{"formula": "a free-standing (-101) film of 8 cation layers cut from monoclinic (P21/c) ZrO2", "case": "bare", "xc": "r2SCAN+rVV10", "remark": "the same calculation in HSE06 missed its lab check; the k-mesh can miss a band edge", "ionisation energy (from the bulk band edge, mean of both faces) [eV]": 6.67}
{"formula": "a free-standing (111) film of 2 cation layers cut from polar orthorhombic (Pca21) HfO2", "case": "polar axis c, with 1 × (F⁻ added on the positive face and O replaced by F on the negative face) per 45 Å² cell", "xc": "one-shot HSE06 on r2SCAN+rVV10 orbitals and geometries", "remark": "this method missed its lab check; the k-mesh can miss a band edge", "ionisation energy (from the bulk band edge, polarization's positive face) [eV]": 8.70, "ionisation energy (from the bulk band edge, polarization's negative face) [eV]": 8.07}
{"formula": "unsupported (011) nanosheet comprising 4 cationic layers of orthorhombic Pca21-Hf0.5Zr0.5O2", "case": "polarization along c, alternating Hf and Zr planes, 1 F⁻ adsorbed on the positive surface and as many O replaced by F on the negative surface per 37 Å² cell", "xc": "one-shot HSE06 on r2SCAN+rVV10 orbitals and geometries", "remark": "not checked against measurements; the k-mesh can miss a band edge", "ionisation energy (polarization's positive face) [eV]": 9.14, "ionisation energy (polarization's negative face) [eV]": 7.27, "electron affinity (polarization's positive face) [eV]": 3.62, "electron affinity (polarization's negative face) [eV]": 1.75, "theoretical band gap (counting any surface states) [eV]": 5.52}